Calculated properties

## N vacancy near the interface of Al0.5Ga0.5N strained in-plane to the GaN(0001) lattice, 4.1 Å into Al0.5Ga0.5N from interface 2, N-face (000-1) GaN against Al0.5Ga0.5N, site bonded to 2 Al + 2 Ga
DFT-HSE06 results
remark: one site in one model; a metastable level; this method missed its lab check
thermodynamic charge-state transition energy (+2/+1) from the valence band top of Al0.5Ga0.5N: 0.76 eV
E_C − E_t (+2/+1, Al0.5Ga0.5N): 3.39 eV